- Ga₀.₇₅Sc₀.₂₅N:Gd (12.5 cat%), layered hexagonal structure with the layers fixed flat, cell and ions relaxed to zero stress, single Ga₃₀Sc₁₂Gd₆N₄₈ SQS cell: HSE06 on r2SCAN+rVV10 geometries (remark: not checked against measurements) energy referenced to the wurtzite polymorph 207.7 meV per formula unit
- AlN:Cr (25 cat%), layered hexagonal structure with the layers fixed flat, cell and ions relaxed to zero stress, single Al₃₆Cr₁₂N₄₈ SQS cell: LDA (remark: not checked against measurements; a structure has almost no gap, so the k-mesh may be too coarse; a structure wasn't relaxed in its final electronic state; an electronic state is unsure) energy referenced to the wurtzite polymorph -10.8 meV per formula unit
- Ca-Zr codoped zincblende AlN with 4.17% and 4.17% of the cations replaced, respectively, cell and ions relaxed to zero stress, single Al₄₄Ca₂Zr₂N₄₈ SQS cell: LDA (remark: not checked against measurements) energy referenced to the wurtzite polymorph 69.2 meV per formula unit
- zb-GaN:Gd with Gd on 33.3% of cation sites, cell and ions relaxed to zero stress, single Ga₃₂Gd₁₆N₄₈ SQS cell: HSE06 on r2SCAN+rVV10 geometries (remark: not checked against measurements) energy referenced to the wurtzite polymorph 69.0 meV per formula unit
- zinc blende GaN with Yb on 33.3% of the cation sites, stress-free, one quasi-random Ga32Yb16N48 cell: r2SCAN+rVV10 (remark: not checked against measurements) energy referenced to the wurtzite polymorph 68.0 meV per formula unit
- Al₀.₇₅Sc₀.₂₅N in the layered hexagonal phase constrained flat, with anion-site O at 6.25% and compensating cation vacancies at 2.08% of cation sites, cell and ions relaxed to zero stress, single Al₃₅Sc₁₂N₄₅O₃ SQS cell: HSE06 on r2SCAN+rVV10 geometries (remark: not checked against measurements) energy referenced to the wurtzite polymorph 120.0 meV per formula unit
- zinc blende GaN with Sc on 41.7% of the cation sites, stress-free, one quasi-random Ga28Sc20N48 cell: HSE06 on r2SCAN+rVV10 geometries (remark: not checked against measurements) energy referenced to the wurtzite polymorph 76.9 meV per formula unit
- layered hexagonal (held flat) ZnO with Mg on 75% of the cation sites, stress-free, one quasi-random Mg36Zn12O48 cell: r2SCAN+rVV10 (remark: not checked against measurements) energy referenced to the wurtzite polymorph -52.0 meV per formula unit
- hexagonal AlN (layered, sheets fixed flat) with an average La cation-site occupancy of 8.33% and the dopants in successively filled adjacent layers perpendicular to c, Al₄₄La₄N₄₈ cell at its equilibrium lattice parameters: HSE06 on r2SCAN+rVV10 geometries (remark: not checked against measurements) energy referenced to the wurtzite polymorph 298.9 meV per formula unit
- Sc-doped GaN in the planar-constrained layered hexagonal phase (16.7% overall cation substitution, dopants only in every other (0001) plane), Ga₄₀Sc₈N₄₈ cell at its equilibrium lattice parameters: HSE06 on r2SCAN+rVV10 geometries (remark: not checked against measurements) energy referenced to the wurtzite polymorph 350.6 meV per formula unit
- GaN:Er (4.17 cat%), layered hexagonal structure with the layers fixed flat, cell and ions relaxed to zero stress, single Ga₄₆Er₂N₄₈ SQS cell: PBEsol (remark: not checked against measurements) energy referenced to the wurtzite polymorph 432.2 meV per formula unit
- Zn-Ti codoped zincblende GaN with 16.7% and 16.7% of the cations replaced, respectively, cell and ions relaxed to zero stress, single Ga₃₂Zn₈Ti₈N₄₈ SQS cell: PBEsol (remark: not checked against measurements) energy referenced to the wurtzite polymorph -1.5 meV per formula unit
- zb-ZnO:Ca with Ca on 33.3% of cation sites, cell and ions relaxed to zero stress, single Zn₃₂Ca₁₆O₄₈ SQS cell: r2SCAN+rVV10 (remark: not checked against measurements) energy referenced to the wurtzite polymorph 44.5 meV per formula unit
- layered hexagonal (held flat) AlN with Cr on 8.33% of the cation sites, stress-free, one quasi-random Al44Cr4N48 cell: PBEsol (remark: not checked against measurements) energy referenced to the wurtzite polymorph 121.3 meV per formula unit
- rock salt Al0.83Sc0.17N with O on 12.5% of the anion sites and compensating vacancies on 4.17% of the cation sites, stress-free, one quasi-random Al38Sc8N42O6 cell: LDA (remark: the same calculation in r2SCAN+rVV10 missed its lab check) energy referenced to the wurtzite polymorph 84.0 meV per formula unit
- planar-constrained hexagonal h-Al₀.₆₇Sc₀.₃₃N doped with Ti on 18.8% of cation sites and charge-balanced by 6.25% cation vacancies, cell and ions relaxed to zero stress, single Al₂₀Sc₁₆Ti₉N₄₈ SQS cell: r2SCAN+rVV10 (remark: not checked against measurements) energy referenced to the wurtzite polymorph 9.0 meV per formula unit
- rock salt GaN with Mg on 25% of the cation sites and Si on 25% of the cation sites, stress-free, one quasi-random Ga24Mg12Si12N48 cell: r2SCAN+rVV10 (remark: this method missed its lab check) energy referenced to the wurtzite polymorph 593.3 meV per formula unit
- rock salt-type AlN:Zn,Ta (4.17% Zn, 2.08% Ta, relative to all cations), cell and ions relaxed to zero stress, single Al₄₅Zn₂TaN₄₈ SQS cell: HSE06 on r2SCAN+rVV10 geometries (remark: the same calculation in r2SCAN+rVV10 missed its lab check) energy referenced to the wurtzite polymorph 301.5 meV per formula unit
- NaCl-type GaN with In substituting 50% of the cations, cell and ions relaxed to zero stress, single Ga₂₄In₂₄N₄₈ SQS cell: r2SCAN+rVV10 (remark: this method missed its lab check) energy referenced to the wurtzite polymorph 612.0 meV per formula unit
- layered hexagonal (held flat) Ga0.75Sc0.25N with Al on 25% of the cation sites, stress-free, one quasi-random Ga24Sc12Al12N48 cell: r2SCAN+rVV10 (remark: not checked against measurements) energy referenced to the wurtzite polymorph 222.9 meV per formula unit
- rock salt Al0.75Sc0.25N with Gd on 16.7% of the cation sites, stress-free, one quasi-random Al28Sc12Gd8N48 cell: HSE06 on r2SCAN+rVV10 geometries (remark: the same calculation in r2SCAN+rVV10 missed its lab check) energy referenced to the wurtzite polymorph 210.0 meV per formula unit
- GaN, layered hexagonal, buckling suppressed by constraint, cation-site dopants Ca (16.7%) and Ti (16.7%), cell and ions relaxed to zero stress, single Ga₃₂Ca₈Ti₈N₄₈ SQS cell: HSE06 on r2SCAN+rVV10 geometries (remark: not checked against measurements) energy referenced to the wurtzite polymorph 284.6 meV per formula unit
- zb-AlN:La with La on 4.17% of cation sites, cell and ions relaxed to zero stress, single Al₄₆La₂N₄₈ SQS cell: r²SCAN (remark: not checked against measurements) energy referenced to the wurtzite polymorph 53.8 meV per formula unit
- zinc blende Ga0.75Sc0.25N with Y on 8.33% of the cation sites, stress-free, one quasi-random Ga32Sc12Y4N48 cell: HSE06 on r2SCAN+rVV10 geometries (remark: not checked against measurements) energy referenced to the wurtzite polymorph 74.7 meV per formula unit